Calculated properties

O segregated at the Σ5 (310)[001] symmetric tilt grain boundary in fcc Au, solute concentration at the boundary of 1 atom/0.54 nm² | DFT-r2SCAN (remark: this method missed its lab check; may depend strongly on the coverage) | segregation energy from an interstitial site in bulk Au (negative if bound) (most stable site) -0.59 eV